{"compound": "model 2 of the a-SiO2/a-InGaZnO4 interface with a nearby oxygen vacancy", "system": "4.2 Å deep in the a-InGaZnO4 layer measured from interface 1, bonded to 3 Ga", "method": "r2SCAN meta-GGA", "remark": "one site in one model; one charge is only metastable; the glass itself may hold the carrier; includes a wider rearrangement of the stack; not converged with the cell's size; a lower structure may be missing; the same calculation in HSE06 missed its lab check", "thermodynamic transition level ε(+2/+1) relative to the valence band maximum of amorphous InGaZnO4 [eV]": 2.40, "thermodynamic transition level ε(+2/0) relative to the valence band maximum of amorphous InGaZnO4 [eV]": 1.83}